{"formula": "titanium(III) nitride", "sg": "P6₃/mmc", "xc": "PBEsol", "electronic density of states near the Fermi level (within about 0.4 eV) [states/eV per atom]": 0.488, "relative energy E_rel vs. the WC-type polymorph [meV atom⁻¹]": -102.9}
{"formula": "NbPtGe", "sg": "Pnma", "xc": "r2SCAN", "electronic density of states near the Fermi level (within about 0.4 eV) [states/eV per atom]": 0.551, "Hill-averaged shear modulus GH [GPa]": 58.83, "modulus of elasticity (Hill average) [GPa]": 161.0, "Poisson's ratio from the Hill-averaged bulk and shear moduli": 0.368, "longitudinal wave speed cL in a polycrystal [km/s]": 4.763, "shear sound speed (polycrystalline) [km/s]": 2.174}